DFT results

According to DFT-PBEsol, Zr<sub>3</sub>Fe<sub>2</sub>Au [#123] (remark: without LO-TO splitting) has a highest phonon wavenumber at q = 0 (without LO–TO splitting) of 232 cm-1. At the DFT-PBEsol level, Tl2ZnF4 [I4/mmm] (remark: without LO-TO splitting) shows a highest phonon wavenumber at q = 0 (without LO–TO splitting) of 384 cm-1. According to PET-OMAD-S (machine-learned potential), RhPdGa [#107] (remark: without LO-TO splitting) has a highest phonon wavenumber at q = 0 (without LO–TO splitting) of 226 cm-1. At the PET-OMat-S (machine-learned potential) level, Mn<sub>4</sub>FePtNi<sub>4</sub> [#99] (remark: doubtful: it relaxed to a cell whose proportions differ from the given one's by over 8%; without LO-TO splitting) shows a highest phonon wavenumber at q = 0 (without LO–TO splitting) of 261 cm-1. According to PET-OMat-S (machine-learned potential), IrRhCo<sub>2</sub> [#119] (remark: without LO-TO splitting) has a highest phonon wavenumber at q = 0 (without LO–TO splitting) of 225 cm-1. At the MACE-MPA-0 (machine-learned potential) level, Ba2AuP [R-3m] (remark: without LO-TO splitting) shows a highest phonon wavenumber at q = 0 (without LO–TO splitting) of 176 cm-1. According to PET-OMAD-S (machine-learned potential), SrAu<sub>2</sub>SiSe<sub>4</sub> [#23] (remark: doubtful: it relaxed to a cell whose proportions differ from the given one's by over 8%; without LO-TO splitting) has a highest phonon wavenumber at q = 0 (without LO–TO splitting) of 399 cm-1. According to DFT-PBEsol, Sc4CS3 [I4/mmm] (remark: without LO-TO splitting) has a highest phonon wavenumber at q = 0 (without LO–TO splitting) of 518 cm-1. According to MACE-MPA-0 (machine-learned potential), MgNiSn<sub>2</sub> [#65] (remark: without LO-TO splitting) has a highest phonon wavenumber at q = 0 (without LO–TO splitting) of 251 cm-1. At the SevenNet-0 (machine-learned potential) level, NiAgCu<sub>4</sub>Al<sub>2</sub> [#160] (remark: without LO-TO splitting) shows a highest phonon wavenumber at q = 0 (without LO–TO splitting) of 289 cm-1. At the DFT-PBEsol level, BaNbRhO<sub>6</sub> [#149] (remark: without LO-TO splitting) shows a highest phonon wavenumber at q = 0 (without LO–TO splitting) of 690 cm-1. According to DFT-PBEsol, KNaHg2Br6 [R-3] (remark: without LO-TO splitting) has a highest phonon wavenumber at q = 0 (without LO–TO splitting) of 158 cm-1. According to DFT-PBEsol, BaPdIn [P-62m] (remark: without LO-TO splitting) has a highest phonon wavenumber at q = 0 (without LO–TO splitting) of 135 cm-1. At the DFT-r2SCAN level, Ta<sub>2</sub>WMn [#123] (remark: without LO-TO splitting) shows a highest phonon wavenumber at q = 0 (without LO–TO splitting) of 282 cm-1. According to DFT-PBEsol, LaRuCoB<sub>2</sub> [#119] (remark: without LO-TO splitting) has a highest phonon wavenumber at q = 0 (without LO–TO splitting) of 654 cm-1. According to rev-vdW-DF2, Sb<sub>2</sub>S<sub>2</sub>Te [#166] (remark: without LO-TO splitting) has a highest phonon wavenumber at q = 0 (without LO–TO splitting) of 249 cm-1. According to DFT-PBEsol, ZrTa3Al2C2 [P3m1] (remark: without LO-TO splitting) has a highest phonon wavenumber at q = 0 (without LO–TO splitting) of 669 cm-1. According to rVV10, CaZnAsCl [R-3m] (remark: without LO-TO splitting) has a highest phonon wavenumber at q = 0 (without LO–TO splitting) of 260 cm-1. At the SevenNet-l3i5 (machine-learned potential) level, MnFe<sub>6</sub>Al<sub>5</sub> [#65] (remark: without LO-TO splitting) shows a highest phonon wavenumber at q = 0 (without LO–TO splitting) of 388 cm-1. At the DFT-PBEsol level, Ti<sub>4</sub>Nb<sub>4</sub>Zn [#139] (remark: without LO-TO splitting) shows a highest phonon wavenumber at q = 0 (without LO–TO splitting) of 249 cm-1. According to DFT-PBEsol, Rh3BSn [I4/mcm] (remark: without LO-TO splitting) has a highest phonon wavenumber at q = 0 (without LO–TO splitting) of 659 cm-1. At the MACE-MPA-0 (machine-learned potential) level, Co<sub>2</sub>Pd<sub>2</sub>Ni [#107] (remark: without LO-TO splitting) shows a highest phonon wavenumber at q = 0 (without LO–TO splitting) of 232 cm-1. At the DFT-PBEsol level, HgN<sub>2</sub> [#12] (remark: without LO-TO splitting) shows a highest phonon wavenumber at q = 0 (without LO–TO splitting) of 2343 cm-1. According to DFT-PBEsol, Nb<sub>2</sub>In<sub>5</sub> [#127] (remark: without LO-TO splitting) has a highest phonon wavenumber at q = 0 (without LO–TO splitting) of 215 cm-1.